Simulation summary

crystal & symmetry & theory & result \\
\hline
NiCoMnO₅(OH) & Pmn2₁ & DFT-HSE06 & theoretical smallest direct gap 1.82 eV \\
strontium chromium technetium oxide (Sr₂CrTcO₆) & R3̄ & r2SCAN+U & net magnetic moment μ 0.10 μB per atom \\
Ti2NbAl & Fm-3m & DFT-r2SCAN & formation energy -0.25 eV/atom \\
cobalt indium silicide (Co₂In₂Si₃) & P3̄m1 & DFT-r2SCAN & mean atomic volume 16.1 Å³ per atom \\
Hf₂Mn₄InGa₂C₃ & Cmcm & DFT-r2SCAN & max. atomic moment 2.62 μ_B; magnetic polarization J 0.00 T; spin polarization ratio at the Fermi energy (absolute value) 0.00 %; energy of the lowest non-ferromagnetic order relative to the ferromagnetic state -20 meV per magnetic atom \\
strontium zirconium oxide (Sr₃Zr₂O₇) & I4/mmm & r2SCANh & theoretical smallest direct gap 4.86 eV; density ρ 5.19 g/cm3; decomposition energy (negative if stable) 36 meV per atom \\
barium tin niobium nitride (BaSnNbN₃) & C2 & DFT-r2SCAN & formation energy -0.89 eV/atom \\
Ti2TcO6 & P42/mnm & r2SCAN+U & density ρ 5.01 g/cm3 \\